First-principles data

Compound & Case & Theory & Remark & Energy relative to the wurtzite film [meV per formula unit] \\
\hline
layered hexagonal AlN co-doped with 8.33 cat% Zn and 8.33 cat% Zr, held flat & in-plane lattice fixed to that of wurtzite (0001) at 0% biaxial strain, one Al$_{40}$Zn$_4$Zr$_4$N$_{48}$ special quasirandom structure & r2SCAN & not checked against measurements & 361.3 \\
layered hexagonal GaN co-doped with 8.33 cat% Mg and 8.33 cat% Hf, held flat & in-plane lattice fixed to that of wurtzite (0001) at -2% biaxial strain, one Ga$_{40}$Mg$_4$Hf$_4$N$_{48}$ special quasirandom structure & r2SCAN+rVV10 & not checked against measurements & 551.0 \\
layered hexagonal GaN co-doped with 16.7 cat% Ca and 16.7 cat% Hf, held flat & in-plane lattice fixed to that of wurtzite (0001) at 0% biaxial strain, one Ga$_{32}$Ca$_8$Hf$_8$N$_{48}$ special quasirandom structure & r2SCAN & not checked against measurements & 334.0 \\
layered hexagonal GaN co-doped with 16.7 cat% Mg and 16.7 cat% Zr, held flat & in-plane lattice fixed to that of wurtzite (0001) at +2% biaxial strain, one Ga$_{32}$Mg$_8$Zr$_8$N$_{48}$ special quasirandom structure & r2SCAN & not checked against measurements & 245.7 \\
layered hexagonal AlN co-doped with 16.7 cat% Zn and 16.7 cat% Zr, held flat & in-plane lattice fixed to that of wurtzite (0001) at 0% biaxial strain, one Al$_{32}$Zn$_8$Zr$_8$N$_{48}$ special quasirandom structure & LDA & not checked against measurements & 282.8 \\
ZnO, layered hexagonal, buckling suppressed by constraint, Cd dopant on 8.33% of cation sites & in-plane lattice fixed to that of wurtzite (0001) at -3% biaxial strain, one Zn$_{44}$Cd$_4$O$_{48}$ special quasirandom structure & r2SCAN & not checked against measurements & 353.0 \\
layered hexagonal (held flat) GaN with Mg on 8.33% of the cation sites and Ti on 8.33% of the cation sites & clamped to the wurtzite phase's (0001) plane at +2% biaxial strain, one quasi-random Ga40Mg4Ti4N48 cell & r2SCAN+rVV10 & not checked against measurements & 355.1 \\
layered hexagonal GaN co-doped with 8.33 cat% Ca and 8.33 cat% Ti, held flat & in-plane lattice fixed to that of wurtzite (0001) at -2% biaxial strain, one Ga$_{40}$Ca$_4$Ti$_4$N$_{48}$ special quasirandom structure & r2SCAN+rVV10 & not checked against measurements & 568.6 \\
AlN, layered hexagonal, buckling suppressed by constraint, Y dopant on 33.3% of cation sites & in-plane lattice fixed to that of wurtzite (0001) at +2% biaxial strain, one Al$_{32}$Y$_{16}$N$_{48}$ special quasirandom structure & HSE06 on r2SCAN+rVV10 geometries & not checked against measurements & 230.1 \\
ZnO, layered hexagonal, buckling suppressed by constraint, Be dopant on 25% of cation sites & in-plane lattice fixed to that of wurtzite (0001) at -2% biaxial strain, one Zn$_{36}$Be$_{12}$O$_{48}$ special quasirandom structure & r2SCAN & not checked against measurements & 271.4 \\
layered hexagonal AlN co-doped with 16.7 cat% Ca and 16.7 cat% Hf, held flat & in-plane lattice fixed to that of wurtzite (0001) at +3% biaxial strain, one Al$_{32}$Ca$_8$Hf$_8$N$_{48}$ special quasirandom structure & r2SCAN & not checked against measurements & 159.6 \\
layered hexagonal AlN co-doped with 8.33 cat% Ca and 8.33 cat% Zr, held flat & in-plane lattice fixed to that of wurtzite (0001) at -3% biaxial strain, one Al$_{40}$Ca$_4$Zr$_4$N$_{48}$ special quasirandom structure & r2SCAN & not checked against measurements & 574.6 \\
layered hexagonal AlN co-doped with 8.33 cat% Mg and 8.33 cat% Ti, held flat & in-plane lattice fixed to that of wurtzite (0001) at +2% biaxial strain, one Al$_{40}$Mg$_4$Ti$_4$N$_{48}$ special quasirandom structure & LDA & not checked against measurements & 148.0 \\
layered hexagonal (held flat) ZnO with Be on 8.33% of the cation sites & clamped to the wurtzite phase's (0001) plane at -2% biaxial strain, one quasi-random Zn44Be4O48 cell & r2SCAN+rVV10 & not checked against measurements & 332.2 \\
layered hexagonal AlN co-doped with 16.7 cat% Zn and 16.7 cat% Ti, held flat & in-plane lattice fixed to that of wurtzite (0001) at -2% biaxial strain, one Al$_{32}$Zn$_8$Ti$_8$N$_{48}$ special quasirandom structure & r2SCAN+rVV10 & not checked against measurements & 480.5 \\
Al$_{0.67}$Sc$_{0.33}$N, layered hexagonal, buckling suppressed by constraint, Y dopant on 16.7% of cation sites & in-plane lattice fixed to that of wurtzite (0001) at -2% biaxial strain, one Al$_{24}$Sc$_{16}$Y$_8$N$_{48}$ special quasirandom structure & r2SCAN+rVV10 & not checked against measurements & 276.3 \\
layered hexagonal (held flat) AlN with Ca on 8.33% of the cation sites and Hf on 8.33% of the cation sites & clamped to the wurtzite phase's (0001) plane at -3% biaxial strain, one quasi-random Al40Ca4Hf4N48 cell & PBEsol & not checked against measurements & 551.7 \\